Simulation summary

According to optB88-vdW//rev-vdW-DF2, the surface reaction W(CO)5_ads → W(CO)4_ads + CO_ads on tetragonal WSi2(112), Si termination (remark: this method puts whole depositions too far uphill) has a reaction energy (each species adsorbed separately) of -0.27 eV.
At the RPBE//rev-vdW-DF2 level, the reaction H2* → 2 H* on Ir(111) precovered with 9.7 O per nm² (1.03 nm² cell) (remark: the barrier may be too high, as the path starts above the reactants' lowest state; a stray imaginary mode, so a lower structure may lie near; the layer rearranges into a higher form than its reference, and a lower one may exist; the search may have missed a lower arrangement of the layer; DFT didn't follow the whole path; the clean surface's value is doubtful) shows an energy of the transition state less that on the clean surface, both relative to the gas of 0.41 eV.
According to TASK, V_O–H complex near the a-Al2O3/a-In3GaZn2O8 interface (1.3 Å from interface 1 on the amorphous Al2O3 side) (remark: one site in one model; the passivant doesn't stay bonded at the defect; includes a wider rearrangement of the stack; its depth differs with its charge; the same calculation in HSE06 missed its lab check) has a transition level above valence band of amorphous In3GaZn2O8 (+3/+1) of 1.98 eV.
At the optB88-vdW//r2SCAN+rVV10 level, the reaction OctPO3H2 → C8H18O3P* + H* (by O-H scission, opening one of the surface's Si-O bonds; OctPO3H2 = octylphosphonic acid) on methylated amorphous SiO2 (a model of SiOCH), with 2.8 Si-CH3 and 1.4 OH per nm² (2.90 nm² cell) (remark: r2SCAN+rVV10 missed its lab check on barriers; one patch of a glass that a learned potential made; the slab may have a lower form) shows an activation barrier (from the adsorbed state) of 1.44 eV and a transition-state energy (relative to the separated reactants) of -0.30 eV.
According to DD-PBE0 on HSE06 geometries, Si on Hf's site next to a vacancy of O in monoclinic HfO2 [P21/c] (charge -1, spin 1/2, on the O site with 3 Hf at a mean 2.08 Å, about C1 symmetry, nucleus: O with 1 Si at 1.70 Å and 2 Hf at 2.08 to 2.19 Å, 1.7 Å from the atom with the most spin) has an isotropic ¹⁷O hyperfine coupling a of -29.0 MHz, an axial ¹⁷O hyperfine coupling b (A∥ = a + 2b) of -6.39 MHz, a quadrupole coupling eQVzz/h of ¹⁷O of -3.02 MHz and a net spin on the atom (in its Voronoi cell) of 0.041 electrons.
According to a mean-field microkinetic model on RPBE//rev-vdW-DF2 (worse than guessing on published processes), thermal ALD of IrAl on Al/Ir-terminated IrAl(110) from Ir(acac)(CO)2, then AlI3, then H2 (doses: 10 Pa for 2 s then 100 Pa for 10 s then 100 Pa for 10 s, with 5 s purges, acac: acetylacetonate) (remark: this model missed its lab check; growth from the precursor alone may be false; the model has no sink for the precursor's carbon, so any that stays limits growth; no sign that the precursor is stable) has a highest temperature of the ALD window (scanned from 50 to 400 °C) of 400 °C.
According to ωB97M-V/SMD//B3LYP-D4, the aqueous cleavage of the Ga-O bond of Ga(OH)2(H2O)-OIn(OH)2(H2O) (a cluster model of an oxide of In, Ga, Zn or Sn, such as IGZO or ITO) by oxalic acid (with 3 extra explicit water molecules and 1 M etchant, route where the new group first attaches to the metal) (remark: this method missed its lab check; the metal has fewer neighbors than in many solids, so may react far more easily than its film; the metal may hold too few waters; ωB97M-V's barriers on metals are below measured ones; forms with a further bridge, which can be much lower, were left out) has a gas-phase electronic part of the Gibbs energy barrier at 25 °C of 69.5 kJ/mol, a continuum solvation part of the Gibbs energy barrier at 25 °C of -22.7 kJ/mol, a zero-point part of the Gibbs energy barrier at 25 °C of -2.6 kJ/mol, a thermal enthalpy part of the Gibbs energy barrier at 25 °C of 0.2 kJ/mol and an entropic (-TΔS) part of the Gibbs energy barrier at 25 °C of -1.4 kJ/mol.
According to PBEsol, the fcc Cu(111) / 15 atomic planes of N-terminated rock-salt TiN(111) / fcc Cu(111) junction (listed from the bottom up, matched at 13:9:13 surface cells, strained by up to 1%, each crystal's close-packed rows turned from the last one's by 14° then 14°, the two leads aligned) (remark: the same calculation in r2SCAN missed its lab check; an idealized interface) has a work of adhesion (between the TiN and the upper Cu) of 2.17 J/m².
At the RPBE//rev-vdW-DF2 level, *Mo(NH2)Cl → *Mo(HCl)(NH) on β-Mo2N(001) (Mo/N termination) (remark: the program warned about an electronic state) shows an activation barrier from the adsorbed reactant of 2.70 eV.
At the r2SCAN level, an In atom (bonded to 5 O; 3.93 Å from the defect) at an O vacancy (charge +2; the missing O was bonded to 2 In and 2 Zn; nearest metals In at 2.2 Å, Zn at 2.5 Å, Zn at 2.5 Å, In at 2.7 Å and In at 3.2 Å) in amorphous ternary oxide containing indium and zinc in a mole ratio of 1 to 3 (remark: such values missed their lab check, which had only other elements; a learned potential made the glass) shows a quadrupole coupling C_Q of ¹¹⁵In of -183 MHz and a field-gradient asymmetry η of 0.67.
At the r2SCAN+rVV10 level, a surface O atom (bonded to H and 2 Ti, and to Ti of the adsorbate; 1.2 Å below the adsorbate-free surface's top heavy atom) beside the adsorbed product of the step O-Ti(OiPr)3* + H2O → O-Ti(OH)(OiPr)2* + iPrOH (earlier: Ti(OiPr)4 binds at O-H and loses OiPr as iPrOH) on (001)-oriented anatase TiO2 after surface hydroxylation (4.7 × 10¹⁴ terminal OH groups/cm²) (θ = 0.78 nm⁻²) (remark: the real surface's full reconstruction is left out; the product may have lower forms) shows a bond length O-H of 0.97 Å, a shortest bond length O-Ti of 2.13 Å, a longest bond length O-Ti of 2.38 Å and a bond length O-Ti (to the adsorbate) of 2.08 Å.
According to r2SCAN, an O atom (bonded to 2 Ga and 2 Zn at 1.90 to 2.18 Å) in amorphous InGaZnO4 of low density (5.53 g/cm³) (defect-free, quenched sample 2) (remark: such values missed their lab check; a learned potential made the glass) has a quadrupole coupling C_Q of ¹⁷O of -3.33 MHz and a field-gradient asymmetry η of 0.83.
According to r2SCAN on r2SCAN+rVV10 geometries, an F atom (bonded to B; one of 2 alike) of intact adsorbed BF3 on bare, unpassivated (0001) surface of the α polymorph of Al2O3 (θ = 0.73 nm⁻²) (remark: partly dissociated, with a bond stretched by over 18%) has a Bader charge of F (ground state) of -0.84 e, a Bader charge of F (with the core hole, counting its charge) of -0.01 e, an adsorbate's gain of Bader electrons with the core hole (which overstates the charge transfer) of 0.12 and a range of the initial-state F 1s shifts over the like atoms (highest less lowest) of 0.10 eV.
According to ωB97X-D3(BJ), gaseous POCl2⁻ (singlet, anion of: dichlorooxophosphorus) has a Hirshfeld charge on the P atom of 0.14 e, a Hirshfeld charge on the O atom of -0.45 e and a Hirshfeld charge on each Cl atom of -0.34 e.
At the rev-vdW-DF2 level, SiHCl3 on the (321) surface of molybdenum (remark: this method missed its lab check on binding energies; some starts fell apart, so it may be short-lived) shows a harmonic free energy of adsorption at 10 Pa (200 °C) of 0.31 eV, a harmonic free energy of adsorption at 10 Pa (300 °C) of 0.54 eV and a harmonic free energy of adsorption at 10 Pa (400 °C) of 0.78 eV.
According to a collision-limit estimate on ωB97M(2)//PBE0-D3(BJ), the gas-phase reaction [In(NEtMe)3]2 → 2 In(NEtMe)3 (remark: not checked against measurements) has a log10 of an upper bound on the high-pressure rate constant in s⁻¹ (200 °C) of 0.7, a log10 of an upper bound on the high-pressure rate constant in s⁻¹ (300 °C) of 4.4 and a log10 of an upper bound on the high-pressure rate constant in s⁻¹ (400 °C) of 7.0.
According to r2SCAN+rVV10, the reaction Mo(NtBu)2(NMe2)2 → Mo(NtBu)2(NMe2)* + NMe2* (Mo(NtBu)2(NMe2)2 = bis(tert-butylimido)bis(dimethylamido)molybdenum) at a full inhibitor layer of butylphosphonic acid (bound by BuPO3H2 → PC4H10O3* + ½ H2; 5.4 per nm²), less one molecule per cell, on clean W(110) (A = 1.48 nm² per cell) (remark: not checked against measurements; from a constrained structure, not a true saddle; its electronic state is in doubt; the inhibitors move aside, over an unknown barrier; the reference layer relaxed to a lower form) has a transition-state energy (relative to the separated reactants) of 8.83 eV, an activation barrier (from the adsorbed state) of 9.52 eV and a shift of the transition-state energy by the inhibitor (inhibited less uninhibited surface, each at its best site) of 14.27 eV.
According to HSE06 (partly with r2SCAN force constants) + T-matrix and Boltzmann transport, W_In in c-In2O3 (C2 site of the In sublattice, net charge +3, 1x10^20 defects per cm^3, ignoring scattering by free electrons and holes) (remark: the same calculation in r2SCAN missed its lab check on dopants that give free carriers; the defect's scattering is probably a little low) has a mean phonon-defect scattering rate from the force-constant change alone (0.5 THz) of 0.079 ns⁻¹, a mean phonon-defect scattering rate from the force-constant change alone (1 THz) of 1.2 ns⁻¹, a mean phonon-defect scattering rate from the force-constant change alone (1.5 THz) of 5.9 ns⁻¹, a mean phonon-defect scattering rate from the force-constant change alone (2 THz) of 22 ns⁻¹, a mean phonon-defect scattering rate from the force-constant change alone (3 THz) of 120 ns⁻¹ and a mean phonon-defect scattering rate from the force-constant change alone (4 THz) of 120 ns⁻¹.
According to r2SCAN, cleavage through a sheet of Ti on Si sites in the (111) plane of Si [Fd-3m] (1.95 Ti per nm² or 1 per 4 primitive cells of the plane, neutral cell, cut between atomic planes 2.36 Å apart) has a traction (at a rigid opening of 2.2 Å) of 2.63 GPa.
At the r2SCAN level, B trapped at a vacancy of C in Ti2AlC [P63/mmc, #194] (B in 6-fold Ti coordination) (remark: rough, from a coarse k-mesh) shows a relaxation volume of 2.7 Å³.
At the transition-state theory on r2SCAN-D4//PBE0-D3(BJ) level, the gas-phase reaction Sn(NEt2)4 + HF → SnF(NEt2)3 + HNEt2 (remark: not checked against measurements; the reactants first form a complex; the barrier from the reactants' complex may be much higher) shows a log10 of the rate per molecule in s⁻¹ under 100 Pa of the co-reactant (400 °C) of 6.8.
According to HISS + transition-state theory with r2SCAN prefactors, two H trapped at one O vacancy in amorphous Ga–Zn–O with an Ga:Zn cation ratio of 1:2 (site average) (remark: a learned potential made the glass; not checked against measurements) has a log10 of the lowest-barrier hop's rate per second (charge 0, from two H on metals to H2, at 100 °C) of -9.6, a log10 of the lowest-barrier hop's rate per second (charge 0, from two H on metals to H2, at 250 °C) of -3.1 and a log10 of the lowest-barrier hop's rate per second (charge 0, from two H on metals to H2, at 400 °C) of 0.5.
According to HSE06 + Boltzmann transport with a constant mean free path, NbNi3 [Pmmn] (r2SCAN structure, axes a < c < b) (remark: not checked against measurements) has a transverse orbital magnetoresistance Δρ/ρ (averaged over three axes, with field times mean free path at 100 T nm) of 0.91 %, a transverse orbital magnetoresistance Δρ/ρ (averaged over three axes, with field times mean free path at 1000 T nm) of 30 %, a longitudinal orbital magnetoresistance Δρ/ρ (averaged over three axes, with field times mean free path at 100 T nm) of 0.43 % and a longitudinal orbital magnetoresistance Δρ/ρ (averaged over three axes, with field times mean free path at 1000 T nm) of 9.8 %.
According to harmonic transition-state theory on rev-vdW-DF2, the reaction O2* → 2 O* on Si-terminated hexagonal MoSi2(10-11) (remark: this method missed its lab check on barriers; a lower minimum than the products' lies just after the saddle; it probably has a faster way to split) has a log10 of the backward rate constant in s⁻¹ (300 °C, per site at unit coverages) of -21.5.
According to PBEsol + non-self-consistent spin-orbit coupling on rescaled r2SCAN geometries, a free-standing 1.81 nm thick (111) film of Ta [Im-3m, #229] (19 monolayers, 300 K, transport along [1-21]) (remark: not checked against measurements; functionals differ widely on its moments) has a ballistic conductance per width (Fermi level shifted by -0.2 eV) of 17.1 G₀/nm, a ballistic conductance per width (Fermi level shifted by -0.1 eV) of 15.8 G₀/nm, a ballistic conductance per width (Fermi level shifted by +0.1 eV) of 14.3 G₀/nm and a ballistic conductance per width (Fermi level shifted by +0.2 eV) of 14.2 G₀/nm.
According to RPBE//rev-vdW-DF2, CH2NCHC(CH2)O(ads) → CH2C(O)CHNCH(ads) + H(ads) on the Cu(111) surface (remark: not checked against measurements) has a reaction energy (each species adsorbed separately) of 0.74 eV.
At the ωB97M(2)//PBE0-D3(BJ) level, the gas-phase reaction Mo((CH3)3CN)2(N(CH3)2)2 → Mo((CH3)3CN)2(CH3NCH2) + HN(CH3)2 (remark: the same calculation in ωB97M-V missed its lab check on main-group barriers; the saddle lies below the separated products) shows an activation enthalpy at 298 K (one step) of 166.6 kJ/mol.
According to LAK with a full core hole on r2SCAN geometries, an O atom (of a hydroxyl; neighbours Ga at 1.94 Å (which has 5 O), Ga at 1.97 Å (5 O); H at 0.968 Å; 0.97 Å from the defect) at interstitial H (charge +1; as a hydroxyl; nearest metals Ga at 2.4 Å, Ga at 2.5 Å, Ga at 3.0 Å, Ga at 3.3 Å and Ga at 3.4 Å) in am-Ga2O3 (remark: such values missed their lab check; a learned potential made the glass) has a shift of the onset of the O K-edge absorption (relative to the same atom without the defect) of 0.90 eV and a shift of the centroid of the O K-edge absorption (relative to the same atom without the defect) of 0.26 eV.
According to B2GP-PLYP-D3(BJ)//ωB97X-D3(BJ), the gas-phase dissociative ionization e⁻ + nBuNH2 → CH3CH2CH2CHNH2⁺ + H + 2 e⁻ (parent molecule: butylamine) (remark: this method's mean absolute error is over its lab check's limit) has a thermochemical threshold energy at 0 K of 9.26 eV.
At the RPBE//rev-vdW-DF2 level, OBO(ads) → BO(ads) + O(ads) on the Ru(10-15) surface shows an activation barrier from the adsorbed reactant of 1.05 eV.
According to r2SCAN, an O atom (bonded to 3 In and 1 Ga; 3.53 Å from the defect) at interstitial H (charge -1; as a hydroxyl; nearest metals In at 2.6 Å, In at 2.7 Å, Ga at 2.8 Å, In at 2.8 Å and In at 3.0 Å) in amorphous ternary oxide containing indium and gallium in a mole ratio of 1 to 1 (remark: such values missed their lab check; a learned potential made the glass; the structure isn't a minimum in HSE06; metals trap two of the electrons, and in HSE06 such forms are almost never as stable as charge +1; includes a lasting rearrangement of the glass) has a quadrupole coupling C_Q of ¹⁷O of 2.35 MHz and a field-gradient asymmetry η of 0.59.
According to HSE06, the V_In-O_P associate in zinc blende InP [F-43m, #216] (lowest-energy configuration for each charge state) has a change in formation energy at a hydrostatic volume change of -1.5% (charge -1, Fermi level at the valence band top) of -192 meV, a change in formation energy at a hydrostatic volume change of +1.5% (charge -1, Fermi level at the valence band top) of 164 meV, a change in formation energy at -2% biaxial strain in the (001) plane in the most favourable orientation (charge -1, Fermi level at the valence band top) of -386 meV, a change in formation energy at +2% biaxial strain in the (001) plane in the most favourable orientation (charge -1, Fermi level at the valence band top) of 17 meV, a change in formation energy at -1% strain under uniaxial stress along [110] in the most favourable orientation (charge -1, Fermi level at the valence band top) of -157 meV and a change in formation energy at +1% strain under uniaxial stress along [110] in the most favourable orientation (charge -1, Fermi level at the valence band top) of -16 meV.